- monoclinic HfO2 (P2_1/c, no. 14), Si_Hf–W_Hf pair, spin state with total moment 1 μB for defect charge +1 and 2 μB for defect charge 0, metastable form of the defect at charge 0: HISS (remark: the host also self-traps holes; such values missed their lab check) luminescence band width at 0 K for capture of a hole by the defect with charge 0 0.56 eV